Simulation summary

methylated amorphous SiO2 as a model for SiOCH, with 2.8 Si–CH3 nm⁻² and 1.4 OH nm⁻², bis(ethylcyclopentadienyl)ruthenium adsorbed on a full inhibitor layer of butyltrihydroxysilane (bound by Si(nBu)(OH)3 → SiC4H11O3* + H*; 2.8 per nm²), less one molecule per cell,, supercell area 1.45 nm², p_gas = 10 Pa; transition-state theory on ωB97M-V//r2SCAN+rVV10 (remark: not checked against measurements; one patch of a glass that a learned potential made; the slab may have a lower form; with estimated vibrations); log10 of the equilibrium fractional coverage by the intact molecule, ignoring reactions (250 °C): -5.3
amorphous Si3N4, surface groups: 4.3 NH2/nm² + 4.3 NH/nm², RuO4 adsorbed on a full inhibitor layer of acetic acid (bound by AcOH + NH2* → C2H3O2* + NH3; 4.3 per nm²), less one molecule per cell,, supercell area 1.16 nm², p_gas = 10 Pa; transition-state theory on optB88-vdW//r2SCAN+rVV10 (remark: not checked against measurements; one patch of a glass that a learned potential made; the slab has a lower form; with estimated vibrations); log10 of the equilibrium fractional coverage by the intact molecule, ignoring reactions (250 °C): -5.0
W (110), bare, bis(cyclopentadienyl)dimethylhafnium adsorbed on a full inhibitor layer of acetic acid (bound by AcOH → C2H3O2* + ½ H2; 7.4 per nm²), supercell area 1.48 nm², p_gas = 10 Pa; transition-state theory on optB88-vdW//r2SCAN+rVV10 (remark: not checked against measurements; with estimated vibrations); log10 of the equilibrium fractional coverage by the intact molecule, ignoring reactions (250 °C): -8.7
Ru (0001), bare, RuO4 adsorbed on a full inhibitor layer of isopropanol (bound by iPrOH → C3H7O* + ½ H2; 3.8 per nm²), supercell area 1.57 nm², p_gas = 10 Pa; transition-state theory on optB88-vdW//r2SCAN+rVV10 (remark: not checked against measurements; the inhibitors move aside, over an unknown barrier; with estimated vibrations); log10 of the equilibrium fractional coverage by the intact molecule, ignoring reactions (250 °C): 0.0